First-principles data

compound & space group & method & result \\
\hline
Ba₄CoTa₁₀O₃₀ & Imm2 & r2SCAN+U & magnetic moment 0.07 μB per atom \\
BaAg₄Te₃ & P4/mmm & r2SCAN+rVV10 & B/G ratio 3.67; longitudinal speed of sound 3.04 km s⁻¹; shear sound velocity 1.36 km s⁻¹; average speed of sound 1.53 km s⁻¹; θ_D 152 K; κ_ph,min 0.36 W/m-K \\
C₄H₄Al₂Br₆N₂ & P2₁/c & r2SCAN+rVV10 & valence-band separation E_v1 − E_v2 0.00 eV \\
SrIrPtGe₂ & P4/nmm & r2SCAN & unscreened plasma energy of the conduction electrons 4.03 eV; smallest principal Drude plasma energy ħω_p 2.67 eV; lowest plasmon energy ħω_pl 13.79 eV; negative of the ratio of the real to the imaginary part of the permittivity at 633 nm 0.31; solar absorptance α_s (opaque) 42 %; luminous transmittance T_lum for a 10 nm thin film 29 % \\
SrMg₃₀ZnO₃₂ & P4/mmm & r2SCAN & ab-plane effective electron mass 0.37 mₑ; electron effective mass m_e* along the c direction 0.36 mₑ \\
RhSi₂O(PO₄)₃ & P321 & r2SCAN & C11 114 GPa; C12 22.5 GPa; C13 18.1 GPa; C33 82.8 GPa; C44 41.1 GPa; C14 -1.2 GPa \\
copper(II) chloroaluminate (CuAl₂Cl₈) & P2₁/c & r2SCAN+rVV10 & DOS effective mass m*_DOS (holes) 8.8 mₑ; valence band effective density of states N_v at 300 K 6.5e+20 per cm³; valence-band separation E_v1 − E_v2 within the VBM spin channel 0.00 eV; magnitude of the VBM offset between spin channels 0.02 eV \\
SrPt2ZnGa & I-4m2 & r2SCAN & strontium 4d density of states at the Fermi energy per eV per strontium atom 0.34; platinum 5d density of states at the Fermi energy per eV per platinum atom 0.27; zinc 3d density of states at the Fermi energy per eV per zinc atom 0.009; gallium 4s density of states at the Fermi energy per eV per gallium atom 0.080; gallium 4p density of states at the Fermi energy per eV per gallium atom 0.54 \\
RbZn(SO4)Cl & P21/c & r2SCAN & rate of change of the band gap with pressure 83.5 meV/GPa; calculated derivative of the band gap with respect to ln V -1.53 eV; calculated hydrostatic deformation potential of the lowest direct gap (dE/d ln V) -1.93 eV; modulus of hydrostatic compression 18.4 GPa \\
francisite-type YCu₃O₂(SeO₃)₂Cl & - & r2SCAN shifted to the HSE06 gap & n(0) 1.94; clamped-ion dielectric permittivity ε(∞) 3.75; n at 589 nm 1.99; birefringence in the long-wavelength limit 0.067; birefringence Δn at 589 nm 0.078; Abbe's number 25 \\
Rb₃K₂IO₆ & C2/m & r2SCAN & volume per atom 18.4 Å^3/atom \\
Ba₄Bi₃NiO₁₂ & Im3̄m & r2SCAN+U & G-modulus 73.8 GPa; modulus of elasticity 184 GPa; Poisson's coefficient ν 0.25; density 7.76 g/cc; modulus of hydrostatic compression 122 GPa; elastic anisotropy index Aᵁ 0.02 \\